When La2Cu3Pd3Al in P1, no. 1 is calculated with GGA-PBEsol (remark: doubtful: the cell and its end members may not have kept one structure), the energy relative to the composition-weighted average of La2Pd6Al and La2Cu6Al in their P-3m1 forms is -2.396 meV per atom.